Computed values

We ran TASK on ScGa3Zn2O8 in R-3m, rhombohedral and found that its mean electron effective mass is 0.32 m_e.
When Al4In3P4As3 in R3m, rhombohedral is calculated with r2SCAN meta-GGA, the density is 4.005 g/cm³, the mean distance to the nearest neighbour is 2.448 Å, the lattice constant a is 4.059 Å, the lattice constant c is 69.82 Å and the mean distance from the Al site to its 4 nearest neighbours is 2.448 Å.
When GaAl3S2Se4 in Cm, monoclinic is calculated with MACE-MPA-0 (machine-learned potential), the formation energy is -0.83 eV/atom.
When Zn2Pt2ZrSr in P-3m1, trigonal is calculated with PET-OMAD-S (machine-learned potential), the bulk modulus is 80 GPa.
We ran r2SCAN meta-GGA on SnAg2Pd3 in P2/m, monoclinic and found that its density of states within about 0.4 eV of the Fermi level is 0.287 states/eV per atom.
When GaAg2Sc in P4/mmm, tetragonal is calculated with rev-vdW-DF2, the density of states within about 0.2 eV of the Fermi level is 0.481 states/eV per atom and the mean Fermi velocity is 4.952 10⁵ m/s.
We ran r2SCAN meta-GGA on Sr2RaSe3 in P-3m1, trigonal (+2% equibiaxial strain in (11-20), other strain components zero) (remark: without LO-TO splitting) and found that its highest zone-center phonon frequency is 172 cm-1.
When In3O4I in P4/mmm, tetragonal is calculated with r2SCAN meta-GGA, the volume is 16.8 Å³/atom.
We ran r2SCAN+SOC on CaCu2GaAl in I-4m2 and found that its volume is 17.5 Å³/atom.
When LiTiRhSi in F-43m is calculated with GW (G0W0 from PBEsol), the theoretical smallest direct gap is 2.116 eV.
When Pd3Zn6IrRu2 in Cmmm, orthorhombic is calculated with r2SCAN meta-GGA, the mean distance from Ru to its 8 nearest neighbours is 2.591 Å.
We ran HSE06 hybrid DFT on AgAlTe2 in Pmn21 (+1.6% biaxial strain in the (100) plane, other dimensions held) and found that its theoretical band gap is 0.58 eV. When unstrained AgAlTe2 (chalcopyrite, I-42d) is measured, the band gap is 2.2 eV.